DFT results

Crystal, Case, Functional, Remark, ²H NMR quadrupolar coupling parameter C_Q [MHz], Asymmetry parameter η of the electric field gradient tensor
amorphous In-Ga-Zn oxide (In:Ga:Zn = 5:1:3), "H atom (neighbours In at 1.84 Å (which has 4 O), In at 1.94 Å (5 O); nearest O at 2.70 and 2.71 Å; H at 2.29 Å) at an O vacancy holding two H (charge 0; as two H on metals; the missing O was bonded to 2 In and 2 Zn; nearest metals In at 2.1 Å, Zn at 2.3 Å, In at 2.4 Å, Zn at 2.6 Å and Zn at 3.7 Å)", LAK on r²SCAN geometries, "such values missed their lab check, which had only other elements; a learned potential made the glass", 0.065, 0.15
a-In-Ga-O (cation ratio In:Ga = 2:1), "H atom (of a hydroxyl; nearest O at 1.011 and 1.57 Å; its O has Ga at 1.93 Å (which has 6 O), In at 2.08 Å (5 O)) at an O vacancy holding two H (charge +2; as one H on metal and a hydroxyl; the missing O was bonded to 2 In and 2 Ga; nearest metals Ga at 1.8 Å, Ga at 1.9 Å, In at 2.7 Å, In at 3.2 Å and Ga at 3.5 Å)", DFT (r2SCAN), "such values missed their lab check, which had only other elements; a learned potential made the glass; includes a lasting rearrangement of the glass", 0.165, 0.09
a-In-Zn-O (cation ratio In:Zn = 1:3), "H atom (neighbours Zn at 1.62 Å (which has 3 O), Zn at 1.75 Å (3 O); nearest O at 2.51 and 2.81 Å) at an O vacancy with one H 3.2 Å away (charge -1; as H on metal; the missing O was bonded to 4 Zn; the metals nearest to the vacant site are Zn at 1.5 Å, Zn at 1.6 Å, Zn at 2.0 Å, Zn at 2.7 Å and Zn at 3.2 Å)", LAK on r²SCAN geometries, "such values missed their lab check, which had only other elements; a learned potential made the glass; it may ionize in a larger cell; metals trap two of the electrons, and in HSE06 such forms are almost never as stable as charge +1", 0.053, 0.60
a-In-Ga-O (cation ratio In:Ga = 1:2), "H atom (neighbours Ga at 1.52 Å (which has 3 O); nearest O at 2.38 and 2.56 Å) at interstitial H (charge -1; as H on metal; nearest metals Ga at 1.5 Å, Ga at 2.8 Å, Ga at 3.0 Å, Ga at 3.3 Å and In at 3.4 Å)", LAK on r²SCAN geometries, "such values missed their lab check, which had only other elements; a learned potential made the glass; usually not the lowest form at this charge", 0.092, 0.01
amorphous In-Ga-Zn-O (In:Ga:Zn = 2:1:3), "H atom (neighbours Ga at 1.65 Å (which has 4 O), In at 1.93 Å (5 O); nearest O at 2.41 and 2.42 Å) at interstitial H (charge -1; as H on metal; nearest metals Ga at 1.6 Å, In at 1.9 Å, Zn at 2.7 Å, Zn at 3.0 Å and Ga at 3.2 Å)", DFT (r2SCAN), "such values missed their lab check, which had only other elements; a learned potential made the glass; usually not the lowest form at this charge", 0.074, 0.20
amorphous In-Ga-Zn oxide (In:Ga:Zn = 1:1:4), "H atom (neighbours Zn at 1.69 Å (which has 3 O), Zn at 1.81 Å (3 O), Zn at 1.84 Å (3 O); nearest O at 2.67 and 2.75 Å) at an O vacancy holding one H (charge +1; as H on metal; the missing O was bonded to 1 In and 3 Zn; nearest metals Zn at 1.8 Å, Zn at 1.8 Å, Zn at 2.0 Å, In at 2.4 Å and Ga at 3.6 Å)", HSE06 on r²SCAN geometries, "such values missed their lab check, which had only other elements; a learned potential made the glass; the sign means little, as η is near 1", -0.046, 0.98
a-Ga-Zn-O (cation ratio Ga:Zn = 5:1), "H atom (neighbours Ga at 1.56 Å (which has 3 O), Zn at 2.11 Å (4 O); nearest O at 2.54 and 2.69 Å) at an O vacancy holding one H (charge +1; as H on metal; the missing O was bonded to 2 Ga and 1 Zn; nearest metals Ga at 1.6 Å, Zn at 2.3 Å, Ga at 2.8 Å, Ga at 2.8 Å and Ga at 3.2 Å)", DFT (r2SCAN), "such values missed their lab check, which had only other elements; a learned potential made the glass", 0.078, 0.11
amorphous In-Ga-Zn-O (In:Ga:Zn = 1:3:6), "H atom (neighbours Zn at 1.66 Å (which has 3 O), Zn at 1.68 Å (3 O); nearest O at 2.78 and 2.96 Å) at an O vacancy holding one H (charge +1; as H on metal; the missing O was bonded to 4 Zn; nearest metals Zn at 2.0 Å, Zn at 2.0 Å, Zn at 2.9 Å, Zn at 2.9 Å and Zn at 3.3 Å)", HSE06 on r²SCAN geometries, "such values missed their lab check, which had only other elements; a learned potential made the glass", 0.050, 0.89